compound  space group  system  method  result
In₅Pt₂Nb₄  P2/m, no. 10  -  DFT-r2SCAN  density of states within about 0.4 eV of the Fermi level 0.502 states/eV per atom
Ti₂HfN₃  C2/m, no. 12  +1% (010) biaxial strain, out-of-plane dimension fixed  DFT-r2SCAN  density of states within about 0.4 eV of the Fermi level 0.392 states/eV per atom; energy relative to the unstrained cell 3.978 meV/atom; mean in-plane stress, positive in tension 6.363 GPa